When bulk LiCl (Fm-3m) is measured, the band gap is 9.5 eV (approximate, exciton absorption not clearly separated, optical absorption). Within GGA-PBE, a (110) slab of rocksalt LiCl (film thickness 7.2 Å) is found to have a theoretical band gap of 5.16 eV. Within r²SCAN, SrH2 in #225 is found to have a theoretical band gap of 1.27 eV. A (100) slab of TiNbO4 in #119 (film thickness 3.9 Å) was studied in r2SCAN+rVV10, where its theoretical band gap equals 0.00 eV. A (100) slab of Hg5Se2Te3 in #44 (film thickness 4.6 Å) was studied in revPBE+D3, where its theoretical band gap equals 1.68 eV. Experimentally, Mg0.5Zn0.5O (alloy) has a band gap of 4.5 eV (film). Within HSE06@PBE, a (010) slab of MgZnO2 in #26 (film thickness 16.8 Å) is found to have a theoretical band gap of 3.44 eV. In the lab, ZnSe0.5Te0.5 (alloy, F-43m) shows a band gap of 2.3 eV. Within vdW-DF-cx, Zn2SeTe in #156 is found to have a theoretical band gap of 0.34 eV. The (11-20) surface of Ga2Al3AsSb4 in R3m (8.6 Å film) was studied in GGA-PBEsol, where its theoretical band gap equals 0.66 eV. A (11-20) slab of Al2AsSb in #156 (film thickness 4.2 Å) was studied in HSE06@PBE, where its theoretical band gap equals 2.33 eV. Measurements on bulk SiO2 (quartz, P3121) find a band gap of 9.0 eV (approximate). Within PBE0@PBE, a (100) slab of SiO2 in #4 (film thickness 13.0 Å) is found to have a theoretical band gap of 4.75 eV. A (11-20) slab of GaAlAs2 in #156 (film thickness 10.0 Å) was studied in GGA-PBEsol, where its theoretical band gap equals 1.27 eV. Al3P2As in P3m1 was studied in GGA-PBEsol, where its theoretical band gap equals 1.22 eV. ZrHfSiO6 in #3 was studied in HSE, where its theoretical band gap equals 6.26 eV. A (11-20) slab of TaGe2Sb in #160 (film thickness 7.3 Å) was studied in GGA-PBE, where its theoretical band gap equals 0.00 eV. In the lab, bulk SnO2 (rutile, P42/mnm) shows a band gap of 3.7 eV (0 K). A (0001) slab of SnO2 in #154 (film thickness 6.4 Å) was studied in GGA-PBE, where its theoretical band gap equals 1.46 eV. Within PBE+D4, a (110) slab of CuSe in #216 (film thickness 9.6 Å) is found to have a theoretical band gap of 0.00 eV. A (100) slab of Si3GeSn2 in #44 (H-terminated 4.1 Å slab) was studied in HSE06@PBE, where its theoretical band gap equals 2.11 eV. A (110) slab of GeSiO4 in #20 (film thickness 5.0 Å) was studied in PBE0@PBE, where its theoretical band gap equals 7.04 eV. Experiment gives bulk TiSi (Pnma) a band gap of 0 eV (metallic, no gap). A (010) slab of TiSi in #65 (film thickness 10.5 Å) was studied in vdW-DF-cx, where its theoretical band gap equals 0.00 eV. Within GGA-PBEsol, a (010) slab of orthorhombic NiGe in #62 (film thickness 6.9 Å) is found to have a theoretical band gap of 0.00 eV. Within HSE06@PBE, a (11-20) slab of YAlO3 in #167 (film thickness 5.3 Å) is found to have a theoretical band gap of 5.52 eV. Within GGA-PBEsol, a (10-10) slab of ZnNiTe2 in #164 (film thickness 3.7 Å) is found to have a theoretical band gap of 0.00 eV. Within PBE0@PBE, SnHfO4 in #109 is found to have a theoretical band gap of 4.83 eV. A (010) slab of InGa3P4 in #8 (film thickness 5.9 Å) was studied in PBE+D3(BJ), where its theoretical band gap equals 0.45 eV. Experiment gives CaSb2O6 (P-31m) a band gap of 3.6 eV (layered structure). rosiaite-type CaSb2O6 was studied in HSE, where its theoretical band gap equals 4.74 eV.